DFT results

V4AlC2Sb (space group P-6m2, #187) was studied in r²SCAN, where its theoretical band gap with spin-orbit coupling equals 0.00 eV.